Computed values

- TaRb3S2Se2 (Fmm2, No. 42), arsenic incorporated on the sulfur sublattice (As_S), doped with 12.5% arsenic: DSH theoretical gap between filled and empty levels 2.067 eV, net spin moment of the cell 1 μB, largest spin moment on one atom 0.397 μB
- Al2In5Sb7 (Cm, No. 8), cadmium incorporated on the indium sublattice (Cd_In) (site 1 of 5), 1-in-15 replacement: HSE (remark: doubtful: it includes the strain energy of another functional's geometry) substitution energy 0.75 eV
- Al3CuTi2 (P63/mmc, No. 194): PBEsol+DMFT theoretical band gap 0.00 eV
- Cu4LuYO8 (I-4, No. 82): PBEsol+DMFT largest lasting moment of a d shell in the paramagnet 0.328 μB, largest instantaneous moment of a d shell 0.863 μB, mass enhancement of the quasiparticles 2.108
- Ga3Al2N2P3 (I-4m2): revPBE0 theoretical band gap 1.45 eV
- Co2CuGe2 (P2/c, No. 13): HSE density of states within about 0.4 eV of the Fermi level 0.209 states/eV per atom, spin polarisation near the Fermi level 20.11 %, largest spin moment on one atom 1.681 μB
- VHf2CN2(11-20) (P3m1, No. 156), d_slab = 7.9 Å: r²SCAN theoretical band gap 0.00 eV
- beta-TaNO(110) (P21/c, No. 14), d_slab = 10.5 Å: HSE surface energy 1.80 J/m²
- cubic Cu3N, cadmium incorporated on the copper sublattice (Cd_Cu), 1-in-24 replacement: PET-OMat-S (machine-learned potential) substitution energy 0.41 eV
- NiNbHfSi2(010) (C2/m, No. 12), d_slab = 3.8 Å: MACE-MPA-0 (machine-learned potential) surface energy 2.22 J/m²
- In3GaAs4 (Pm), neutral As interstitial, 32-atom cell, from the pure elements: GGA-PBEsol formation energy 2.00 eV
- ZnSr2Ba (C2/m, No. 12), indium incorporated on the zinc sublattice (In_Zn), 1-in-8 replacement: HSE substitution energy -0.72 eV